{"formula": "an O vacancy in amorphous In-Ga-Zn oxide (In:Ga:Zn = 4:2:3)", "case": "168-atom sample no. 2", "xc": "r²SCAN", "remark": "a learned potential made the glass; not checked against measurements", "long-range diffusion barrier relative to the most stable site, q = +2 [eV]": 1.14}
{"formula": "amorphous indium tin zinc oxide (In:Sn:Zn = 3:1:2 in atomic ratio) with interstitial hydrogen", "case": "145-atom sample no. 4", "xc": "HISS", "remark": "a learned potential made the glass; the activation energy is too high, to judge by measurements", "long-range diffusion barrier relative to the most stable site, q = +1 [eV]": 1.15}
{"formula": "amorphous indium gallium zinc oxide (In:Ga:Zn = 1:4:1 in atomic ratio) with interstitial hydrogen", "case": "174-atom sample no. 6", "xc": "DD-PBE0", "remark": "a learned potential made the glass; the activation energy is too high, to judge by measurements", "long-range diffusion barrier relative to the most stable site, q = +1 [eV]": 1.53}
{"formula": "vacant O site in amorphous InGaZnO₄ (3 K/ps quench)", "case": "168-atom sample no. 5", "xc": "r²SCAN", "remark": "a learned potential made the glass; not checked against measurements", "long-range diffusion barrier relative to the most stable site, q = +2 [eV]": 1.63}
{"formula": "hydrogen interstitial in a-In₂O₃", "case": "180-atom sample no. 1", "xc": "HSE06", "remark": "a learned potential made the glass; the activation energy is too high, to judge by measurements", "long-range diffusion barrier relative to the most stable site, q = +1 [eV]": 1.19}
{"formula": "missing oxygen atom in amorphous In-Ga oxide with an In-to-Ga atomic ratio of 2:1", "case": "180-atom sample no. 7", "xc": "HSE06", "remark": "a learned potential made the glass; not checked against measurements; corrected for the glass's own relaxation", "long-range diffusion barrier relative to the most stable site, q = +2 [eV]": 1.41}
{"formula": "V_O defect in amorphous In-Ga-Zn oxide, In/Ga/Zn = 1/3/2", "case": "mean over samples", "xc": "DD-PBE0", "remark": "a learned potential made the glass; not checked against measurements", "long-range diffusion barrier relative to the most stable site, q = +2 [eV]": 1.66}
{"formula": "an O vacancy in amorphous In-Ga oxide (In:Ga = 1:2)", "case": "180-atom sample no. 4", "xc": "DD-PBE0", "remark": "a learned potential made the glass; not checked against measurements; corrected for the glass's own relaxation", "long-range diffusion barrier relative to the most stable site, q = +2 [eV]": 1.42}
{"formula": "V_O defect in amorphous In-Ga-Zn oxide, In/Ga/Zn = 1/3/6", "case": "154-atom sample no. 3", "xc": "HSE06", "remark": "a learned potential made the glass; not checked against measurements", "long-range diffusion barrier relative to the most stable site, q = +2 [eV]": 1.52}
{"formula": "interstitial H in amorphous In-Ga oxide (In:Ga = 3:1)", "case": "180-atom sample no. 7", "xc": "HISS", "remark": "a learned potential made the glass; the activation energy is too high, to judge by measurements; the highest saddle's energy is only estimated", "long-range diffusion barrier relative to the most stable site, q = +1 [eV]": 1.28}
{"formula": "an O vacancy in amorphous In-Ga-Zn oxide (In:Ga:Zn = 2:1:3)", "case": "162-atom sample no. 7", "xc": "r²SCAN", "remark": "a learned potential made the glass; not checked against measurements", "long-range diffusion barrier relative to the most stable site, q = +2 [eV]": 1.45}
{"formula": "amorphous indium gallium zinc oxide (In:Ga:Zn = 4:1:1 in atomic ratio) with interstitial hydrogen", "case": "174-atom sample no. 4", "xc": "HISS", "remark": "a learned potential made the glass; the activation energy is too high, to judge by measurements", "long-range diffusion barrier relative to the most stable site, q = +1 [eV]": 1.62}
{"formula": "interstitial H in non-crystalline Ga-Zn oxide of metal ratio Ga:Zn = 2:1", "case": "168-atom sample no. 5", "xc": "DD-PBE0", "remark": "a learned potential made the glass; the activation energy is too high, to judge by measurements", "long-range diffusion barrier relative to the most stable site, q = +1 [eV]": 1.17}
{"formula": "interstitial H in non-crystalline Ga-Zn oxide of metal ratio Ga:Zn = 1:5", "case": "150-atom sample no. 5", "xc": "HSE06", "remark": "a learned potential made the glass; the activation energy is too high, to judge by measurements", "long-range diffusion barrier relative to the most stable site, q = +1 [eV]": 1.35}
{"formula": "V_O defect in amorphous In-Ga-Zn oxide, In/Ga/Zn = 2/3/1", "case": "174-atom sample no. 6", "xc": "DD-PBE0", "remark": "a learned potential made the glass; not checked against measurements; a lower path may be missing", "long-range diffusion barrier relative to the most stable site, q = +2 [eV]": 1.74}
{"formula": "missing oxygen atom in amorphous In-Zn oxide with an In-to-Zn atomic ratio of 1:1", "case": "162-atom sample no. 1", "xc": "r²SCAN", "remark": "a learned potential made the glass; not checked against measurements; corrected for the glass's own relaxation", "long-range diffusion barrier relative to the most stable site, q = +2 [eV]": 1.04}
{"formula": "missing oxygen atom in amorphous Ga-Zn oxide with an Ga-to-Zn atomic ratio of 5:1", "case": "174-atom sample no. 3", "xc": "HISS", "remark": "a learned potential made the glass; not checked against measurements; the highest saddle's energy is only estimated; corrected for the glass's own relaxation", "long-range diffusion barrier relative to the most stable site, q = +2 [eV]": 1.68}
{"formula": "amorphous indium gallium zinc oxide (In:Ga:Zn = 3:2:1 in atomic ratio) with interstitial hydrogen", "case": "174-atom sample no. 8", "xc": "HISS", "remark": "a learned potential made the glass; the activation energy is too high, to judge by measurements", "long-range diffusion barrier relative to the most stable site, q = +1 [eV]": 1.19}
{"formula": "interstitial H in non-crystalline Ga-Zn oxide of metal ratio Ga:Zn = 1:1", "case": "162-atom sample no. 4", "xc": "HSE06 (relaxed in HSE06)", "remark": "a learned potential made the glass; the activation energy is too high, to judge by measurements", "long-range diffusion barrier relative to the most stable site, q = +1 [eV]": 1.32}
{"formula": "amorphous indium gallium zinc oxide (In:Ga:Zn = 3:1:1 in atomic ratio) with interstitial hydrogen", "case": "168-atom sample no. 2", "xc": "DD-PBE0", "remark": "a learned potential made the glass; the activation energy is too high, to judge by measurements; the highest saddle's energy is only estimated", "long-range diffusion barrier relative to the most stable site, q = +1 [eV]": 1.47}
{"formula": "V_O defect in amorphous In-Ga-Zn oxide, In/Ga/Zn = 5/1/6", "case": "162-atom sample no. 4", "xc": "HSE06 (relaxed in HSE06)", "remark": "a learned potential made the glass; not checked against measurements", "long-range diffusion barrier relative to the most stable site, q = +2 [eV]": 1.29}
{"formula": "missing oxygen atom in amorphous In-Ga oxide with an In-to-Ga atomic ratio of 1:1", "case": "mean over samples", "xc": "r²SCAN", "remark": "a learned potential made the glass; not checked against measurements", "long-range diffusion barrier relative to the most stable site, q = +2 [eV]": 1.40}
{"formula": "amorphous indium gallium zinc oxide (In:Ga:Zn = 2:1:2 in atomic ratio) with interstitial hydrogen", "case": "161-atom sample no. 6", "xc": "HISS", "remark": "a learned potential made the glass; the activation energy is too high, to judge by measurements", "long-range diffusion barrier relative to the most stable site, q = +1 [eV]": 1.60}
{"formula": "interstitial H in non-crystalline Ga-Zn oxide of metal ratio Ga:Zn = 1:2", "case": "mean over samples", "xc": "r²SCAN", "remark": "a learned potential made the glass; the activation energy is too high, to judge by measurements", "long-range diffusion barrier relative to the most stable site, q = +1 [eV]": 1.38}
{"formula": "an O vacancy in amorphous In-Ga-Zn oxide (In:Ga:Zn = 1:2:1)", "case": "171-atom sample no. 3", "xc": "HSE06", "remark": "a learned potential made the glass; not checked against measurements; the highest saddle's energy is only estimated; corrected for the glass's own relaxation", "long-range diffusion barrier relative to the most stable site, q = +2 [eV]": 1.57}
{"formula": "amorphous indium gallium zinc oxide (In:Ga:Zn = 1:1:4 in atomic ratio) with interstitial hydrogen", "case": "156-atom sample no. 5", "xc": "HSE06", "remark": "a learned potential made the glass; the activation energy is too high, to judge by measurements", "long-range diffusion barrier relative to the most stable site, q = +1 [eV]": 1.46}
{"formula": "amorphous indium gallium zinc oxide (In:Ga:Zn = 2:1:1 in atomic ratio) with interstitial hydrogen", "case": "mean over samples", "xc": "HISS", "remark": "a learned potential made the glass; the activation energy is too high, to judge by measurements", "long-range diffusion barrier relative to the most stable site, q = +1 [eV]": 1.47}
{"formula": "amorphous indium gallium zinc oxide (In:Ga:Zn = 10:1:1 in atomic ratio) with interstitial hydrogen", "case": "177-atom sample no. 6", "xc": "HSE06 (relaxed in HSE06)", "remark": "a learned potential made the glass; the activation energy is too high, to judge by measurements", "long-range diffusion barrier relative to the most stable site, q = +1 [eV]": 1.41}
{"formula": "interstitial H in amorphous In-Ga oxide (In:Ga = 1:5)", "case": "180-atom sample no. 6", "xc": "HSE06", "remark": "a learned potential made the glass; the activation energy is too high, to judge by measurements", "long-range diffusion barrier relative to the most stable site, q = +1 [eV]": 1.63}
{"formula": "an O vacancy in amorphous Ga2O3", "case": "180-atom sample no. 1", "xc": "r²SCAN", "remark": "a learned potential made the glass; not checked against measurements", "long-range diffusion barrier relative to the most stable site, q = +2 [eV]": 1.97}